DFT results

O vacancy (V_O) in an MIM stack of monoclinic HfO2(010) with TiN(001) electrodes, 3.7 more O atoms/nm² (4.3 Å from the electrode's outer plane at interface 1, in the monoclinic HfO2, at a site bonded to 4 Hf, 9.4×10¹³ per cm²) was studied in LAK (remark: one site in one model; includes a wider rearrangement of the stack; only its sign was checked against measurements), where its Δφ_bn (positive if EWF rises) equals -0.22 eV.